Task: estimate the transition-state theory on optB88-vdW//r²SCAN+rVV10 result for the reaction Mo(PhEt)2 → Mo(PhEt)* + PhEt (Mo(PhEt)2 = bis(ethylbenzene)molybdenum) at a full inhibitor layer of acetic acid (bound by AcOH + NH2* → C2H3O2* + NH3; 4.3 per nm²), less one molecule per cell, on amorphous Si3N4 with 4.3 NH2 and 4.3 NH per nm² (1.16 nm² cell, gas at 10 Pa) (remark: not checked against measurements; from a constrained structure, not a true saddle; its edge-sharing tetrahedra may be unusually reactive; one patch of a glass that a learned potential made; the slab has a lower form; the true top may be higher; with estimated vibrations).
Answer: log10 of the rate constant of the reaction from the adsorbed state in s⁻¹ (250 °C) -8.2

Task: estimate the transition-state theory on HSE06-D3(BJ)//r²SCAN+rVV10 result for the reaction O-H* + Hf(NMe2)4 → O-Hf(NMe2)3* + HNMe2 (Hf(NMe2)4 = tetrakis(dimethylamido)hafnium) at a full inhibitor layer of butylphosphonic acid (bound by BuPO3H2 + OH* → PC4H10O3* + H2O; 3.4 per nm²) on amorphous SiO2 surface with an OH density of 4.1 nm⁻² (1.45 nm² supercell, gas pressure 10 Pa) (remark: not checked against measurements; from a constrained structure, not a true saddle; one patch of a glass that a learned potential made; the slab has a lower form; with estimated vibrations).
Answer: log10 of the rate constant of the reaction from the adsorbed state in s⁻¹ (250 °C) -37.6

Task: estimate the transition-state theory on HSE06-D3(BJ)//r²SCAN+rVV10 result for the reaction C3H9Si* + H2 → C3H10Si + H* at a full inhibitor layer of (dimethylamino)trimethylsilane (bound by SiMe3(NMe2) + H* → SiC3H9* + C2H7N; 2.7 per nm²) on amorphous Al2O3 surface with an OH density of 7.2 nm⁻² (1.11 nm² supercell, gas pressure 10 Pa) (remark: r2SCAN+rVV10 missed its lab check on layers' densities and losses; one patch of a glass that a learned potential made; the slab has a lower form; with estimated vibrations).
Answer: log10 of the rate constant of the reaction from the adsorbed state in s⁻¹ (250 °C) -12.7

Q: What does transition-state theory on optB88-vdW//r²SCAN+rVV10 give for the reaction [C4H11O3P]* + Ru(chd)(CO)3 → [C4H11O3P]Ru(chd)(CO)2* + CO (Ru(chd)(CO)3 = tricarbonyl(1,3-cyclohexadiene)ruthenium) at a full inhibitor layer of butylphosphonic acid (bound by BuPO3H2 → PC4H10O3* + ½ H2; 5.7 per nm²) on Ru(0001) (clean surface) (1.57 nm² supercell, gas pressure 10 Pa) (remark: not checked against measurements; from a constrained structure, not a true saddle; the reference layer relaxed to a lower form; with estimated vibrations)?
A: The log10 of the rate constant of the reaction from the adsorbed state in s⁻¹ (250 °C) is -64.3.

Task: estimate the transition-state theory on rev-vdW-DF2//r²SCAN+rVV10 result for the reaction HfCl4 → HfCl3* + Cl* at a full inhibitor layer of bis(dimethylamino)dimethylsilane (bound by SiMe2(NMe2)2 → SiC4H12N* + C2H6N*; 1.3 per nm²), less one molecule per cell, on W(110) (clean surface) (1.48 nm² supercell, gas pressure 10 Pa) (remark: not checked against measurements; with estimated vibrations).
Answer: log10 of the rate constant of the reaction from the adsorbed state in s⁻¹ (250 °C) 10.8

Q: What does transition-state theory on optB88-vdW//r²SCAN+rVV10 give for the reaction [C2H5O]* + Ru(tmm)(CO)3 → [C2H5O]Ru(tmm)(CO)2* + CO (Ru(tmm)(CO)3 = tricarbonyl(trimethylenemethane)ruthenium) at a full inhibitor layer of ethanol (bound by EtOH → C2H5O* + ½ H2; 6.7 per nm²) on clean TiN (100) facet (1.78 nm² supercell, gas pressure 10 Pa) (remark: not checked against measurements; from a constrained structure, not a true saddle; its electronic state is in doubt; with estimated vibrations)?
A: The log10 of the rate constant of the reaction from the adsorbed state in s⁻¹ (250 °C) is -41.4.

Q: What does transition-state theory on rev-vdW-DF2//r²SCAN+rVV10 give for the reaction InMe3 → InMe2* + Me* (InMe3 = trimethylindium) on amorphous HfO2 surface with an OH density of 6.7 nm⁻² (1.19 nm² supercell, gas pressure 10 Pa) (remark: this method missed its lab check on sticking probabilities; one patch of a glass that a learned potential made; the saddle may be that of another motion; with estimated vibrations)?
A: The log10 of the rate constant of the reaction from the adsorbed state in s⁻¹ (250 °C) is 9.1.

Q: What does transition-state theory on optB88-vdW//r²SCAN+rVV10 give for the reaction GaMe3 → GaMe2* + Me* (GaMe3 = trimethylgallium) at a full inhibitor layer of butanethiol (bound by BuSH → C4H9S* + ½ H2; 5.9 per nm²) on Mo(110) (clean surface) (1.54 nm² supercell, gas pressure 10 Pa) (remark: not checked against measurements; a higher saddle may lie on the way; from a constrained structure, not a true saddle; the inhibitors move aside, over an unknown barrier; the top may be a constrained point on the way into the layer; with estimated vibrations)?
A: The log10 of the rate constant of the reaction from the adsorbed state in s⁻¹ (250 °C) is -13.6.

Q: What does transition-state theory on optB88-vdW//r²SCAN+rVV10 give for the reaction Hf(OtBu)4 → Hf(OtBu)3* + OtBu* (Hf(OtBu)4 = tetrakis(tert-butoxo)hafnium) at a full inhibitor layer of butylphosphonic acid (bound by BuPO3H2 → PC4H10O3* + ½ H2; 5.4 per nm²) on Cu(111) (clean surface) (1.48 nm² supercell, gas pressure 10 Pa) (remark: not checked against measurements; a structure isn't fully relaxed; a surface atom is drawn up, over an unknown barrier; from a constrained structure, not a true saddle; its electronic state is in doubt; with estimated vibrations)?
A: The log10 of the rate constant of the reaction from the adsorbed state in s⁻¹ (250 °C) is -25.5.